DFT results

Formula & Space group & Method & Result \\
\hline
rubidium copper telluride (RbCuTe) & P6$_{3}$/mmc, hexagonal & r²SCAN+rVV10 & net spin moment 0.00 μB per atom \\
lithium tantalum tungsten boride (LiTa$_{2}$W$_{2}$B$_{5}$) & Cmcm, orthorhombic & DFT (PBE) & ΔE$_{f}$ -0.46 eV/atom \\